First-principles data

adsorbed Bi monomer at a type-B step (triangular microfacet) on Au(111)
functional: transition-state theory on PBEsol with r2SCAN+rVV10's prefactor
remark: the same calculation in r2SCAN+rVV10 missed its lab check on barriers
step-down hop rate per path at 25 °C: 8.2 s⁻¹
step-down hop rate per path at 100 °C: 1600 s⁻¹
step-down hop rate per path at 250 °C: 640000 s⁻¹
step-down hop rate per path at 400 °C: 1.8e+07 s⁻¹